{"compound": "O1 Se1 W1", "space_group": "Pbca, orthorhombic", "method": "r2SCAN+rVV10", "volumetric mass density [g/cm3]": 9.63, "energy above the lowest-energy combination of other phases [meV per atom]": 85, "E_coh [eV atom⁻¹]": 5.95}
{"compound": "K3 Mn2 P3 S1 Ti1", "space_group": "Cm, monoclinic", "method": "HSE06 hybrid DFT", "computed band gap Eg [eV]": 1.60}
{"compound": "Ge1 Ni2 S4", "space_group": "Pnma, orthorhombic", "method": "r2SCAN+rVV10", "E_form [eV atom⁻¹]": -0.48}
{"compound": "As1 S5 Y1 Zr1", "space_group": "P1̄, triclinic", "method": "r2SCAN+rVV10", "volumetric mass density [g/cm3]": 3.58, "energy above the lowest-energy combination of other phases [meV per atom]": 127, "E_coh [eV atom⁻¹]": 4.98}